{"formula": "La3YSc4O12", "sg": "Im-3m", "xc": "PBEsol", "hole effective mass mh* harmonically averaged over directions [m₀]": 0.700}
{"formula": "cubic N4Si3", "case": "(110) plane strained biaxially by +1.6%", "xc": "r2SCAN+D3(BJ)", "hole effective mass mh* harmonically averaged over directions [m₀]": 0.737}
{"formula": "chalcopyrite AlCuSe2", "sg": "I-42d", "xc": "PBEsol", "hole effective mass mh* harmonically averaged over directions [m₀]": 0.314}
{"formula": "In3Ga2Al3P8", "sg": "Cm", "xc": "r²SCAN", "hole effective mass mh* harmonically averaged over directions [m₀]": 0.286}
{"formula": "BeZn3S4", "sg": "P3m1", "case": "+2% biaxial strain in the (11-20) plane, other dimensions held", "xc": "PBEsol+D3", "hole effective mass mh* harmonically averaged over directions [m₀]": 0.489}
{"formula": "ordered MoSe1.75S0.25", "case": "nanosheet, ε_biax = +2% in plane", "xc": "PW91", "hole effective mass mh* harmonically averaged over directions [m₀]": 0.604}
{"formula": "hexagonal BrFMg", "sg": "P6_3/mmc", "case": "+1.2% [1-100] uniaxial strain", "xc": "r²SCAN", "hole effective mass mh* harmonically averaged over directions [m₀]": 1.648, "strain energy [meV per atom]": 0.029, "σ (uniaxial, tension positive) [GPa]": 0.066}
{"formula": "trigonal GeHfO8Si2", "sg": "P3m1", "xc": "r²SCAN", "hole effective mass mh* harmonically averaged over directions [m₀]": 1.987}
{"formula": "tetragonal Al2O6ScY", "sg": "P4/mmm", "xc": "optB88-vdW", "hole effective mass mh* harmonically averaged over directions [m₀]": 0.709}
{"formula": "tetragonal AlNbO6Ti", "sg": "P4_2nm", "xc": "PBE", "hole effective mass mh* harmonically averaged over directions [m₀]": 1.999}
{"formula": "tetragonal BaCl4Ge", "sg": "P4/nmm", "xc": "rev-vdW-DF2", "remark": "doubtful", "hole effective mass mh* harmonically averaged over directions [m₀]": 6.845}
{"formula": "rock-salt ZnO", "sg": "Fm-3m", "case": "+0.8% biaxial strain in the (001) plane", "xc": "PBEsol", "hole effective mass mh* harmonically averaged over directions [m₀]": 0.751, "strain energy [meV per atom]": 0.773, "average in-plane normal stress (+ tensile, − compressive) [GPa]": 1.713, "lab value": "unstrained ZnO (wurtzite, P63mc): hole mass = 0.59 m_e (single value)"}